H at the Σ5 symmetric tilt GB in bcc W with boundary plane (310) and tilt axis [001], interstitial impurity, 6.3 impurity atoms per nm² / DFT (r2SCAN) / shortest hydrogen-tungsten distance: 1.95 Å / Bader partial charge on the H solute: -0.45 e / Δδ_n (normal expansion, relative to clean GB): 0.05 Å